Simulation summary

[r²SCAN+rVV10] hydroxylated α-Al2O3(0001) surface with 15.3 bridging OH groups per nm², band of the Hf-O stretch of O bonded to two Al and Hf (mixed with the Al-O stretch of O bonded to two Al and Hf; one mode per cell) at the reacting site after the step O-H* + HfI4 → O-HfI3* + HI, slab model with a cell area of 1.4 nm² (remark: not checked against measurements; the product may have lower forms): surface-normal component of the infrared intensity per cell = 120 km/mol
[r²SCAN+rVV10] hydroxylated (-111) face of monoclinic-phase ZrO2 with bridge-bonded OH at an areal density of 4.5 nm⁻², band of the Zr-O stretch of O bonded to Mo and Zr (mixed with the antisymmetric Zr-O stretch of O bonded to Mo and three Zr; Mo-O stretch of O bonded to Mo and three Zr; one mode per cell) at the reacting site after the step O-H* + MoO2Cl2 → O-MoO2Cl* + HCl, slab model with a cell area of 1.3 nm² (remark: not checked against measurements; the product may have lower forms; less sure, as it couples to atoms that were held): surface-normal component of the infrared intensity per cell = 8.5 km/mol
[DFT (PBEsol)] clean Ir(111) surface, band of the up-and-down vibration of H bonded to three Ir (mixed with the in-plane vibration of H bonded to three Ir; 2 modes per cell) at the reacting site after the step SiH3* → SiH2* + H* (earlier: SiH4 dissociates at its bond to H), slab model with a cell area of 1.0 nm² (remark: not checked against measurements; one H had left the Si atom beforehand, which the equation doesn't show; the product may have lower forms): surface-normal component of the infrared intensity per cell = 1.1 km/mol
[DFT (PBEsol)] SiO2(101) (α-cristobalite, 4.9 single silanols/nm²), band of the Si-O stretch of O bonded to Hf and Si (one mode per cell) at the reacting site after the step O-H* + HfCp2Me2 → O-Hf(C5H5)2Me* + CH4, slab model with a cell area of 1.6 nm² (remark: not checked against measurements; the product may have lower forms; rough, from few k-points): absolute IR intensity A per cell (E ∥ surface, both directions summed) = 57 km/mol
[DFT (PBEsol)] H-passivated Si(110) surface with one H bonded to each top-layer Si, band of the antisymmetric Mo-O stretch of O bonded to Mo (one mode per cell) at the reacting site after the step Si-H* + MoO2Cl2 → Si-MoO2Cl* + HCl, slab model with a cell area of 1.3 nm² (remark: not checked against measurements; another conformer than in r2SCAN+rVV10; a dipole slope is far from the other methods'; the product may have lower forms): surface-normal component of the infrared intensity per cell = 0.0 km/mol
[DFT (PBEsol)] a-InGaZnO4 with 6.9 surface OH sites per nm², band of the bend of OH bonded to Ga (the higher in wavenumber of 2 such; one mode per cell) at the reacting site before the step O-ZrCl3* + H2O → O-ZrCl2(OH)* + HCl (earlier: ZrCl4 binds at O-H and loses Cl as HCl), slab model with a cell area of 1.2 nm² (remark: not checked against measurements; one small patch, and a learned potential made the glass; other bonds also changed, which the equation doesn't show): surface-normal component of the infrared intensity per cell = 9.6 km/mol
[rev-vdW-DF2] bare p(2x2) Ge(100) slab with buckled Ge–Ge dimers, band of the Ge-O stretch of O bonded to Ge and Mo (one mode per cell) at the reacting site before the step MoO2Cl* → MoO2* + Cl* (earlier: MoO2Cl2 dissociates at its bond to Cl), slab model with a cell area of 1.3 nm² (remark: not checked against measurements): surface-normal component of the infrared intensity per cell = 4.5 km/mol
[r²SCAN+rVV10] fluorinated hexagonal La2O3(0001), with 15.0 F per nm², band of the symmetric La-F stretch of F bonded to two La (mixed with the antisymmetric La-F stretch of F bonded to four La; antisymmetric La-F stretch of F bonded to three La; one mode per cell), slab model with a cell area of 1.2 nm² (remark: not checked against measurements; one of several forms of this termination; less sure, as it couples to atoms that were held): surface-normal component of the infrared intensity per cell = 4.8 km/mol
[DFT (PBEsol)] clean Ru(0001) surface, band of the skeletal bend at CH bonded to two C, Pt and Ru (mixed with the bend of CH bonded to two C, Pt and Ru; the higher in wavenumber of 2 such; one mode per cell) at the reacting site after the step Pt(MeCp)Me3 → C9H15Pt* + H* (Pt(MeCp)Me3 dissociates at a C-H bond of the ring's methyl), slab model with a cell area of 1.0 nm² (remark: not checked against measurements; the product may have lower forms): surface-normal component of the infrared intensity per cell = 0.3 km/mol
[DFT (PBEsol)] hydroxyl-terminated monoclinic HfO2(-111) with 2.3 terminal and 2.3 bridged OH per nm², band of the bend of OH bonded to two Hf (the 4th highest in wavenumber of 4 such; one mode per cell) at the reacting site after the step O-H* + RuCp2 → O-Ru(C5H5)* + CpH, slab model with a cell area of 1.3 nm² (remark: not checked against measurements; the product may have lower forms): surface-normal component of the infrared intensity per cell = 20 km/mol
[r²SCAN+rVV10] β-Si3N4(0001) with NH2 and NH coverages of 6.0 and 6.0 nm⁻², band of the Si-N stretch of NH2 bonded to Hf and Si (one mode per cell) at the reacting site after the step N-Hf(NH2)(NEtMe)2* + NH3 → N-Hf(NH2)2(NEtMe)* + HNEtMe (earlier: Hf(NEtMe)4 binds at N-H and loses NEtMe as HNEtMe, then NH3 replaces the grafted group's NEtMe with NH2, releasing HNEtMe), slab model with a cell area of 1.5 nm² (remark: not checked against measurements; the product may have lower forms): surface-normal component of the infrared intensity per cell = 38 km/mol
[r²SCAN+rVV10] TiN(111), with a full layer of O in the places of the next N, and H on one O in three, band of the skeletal bend at Ti bonded to three N and three O (mixed with the motion of the slab's own bonds; 4 modes per cell), 0.9 nm² cell (remark: not checked against measurements; an idealized termination; less sure, as it couples to atoms that were held): surface-normal component of the infrared intensity per cell = 0.0 km/mol